DFT results

According to WC, the (11-20) rhombohedral K4HgP2 surface (R-3m) (film thickness 8.4 Å) has a calculated minimum vertical band gap of 0.420 eV.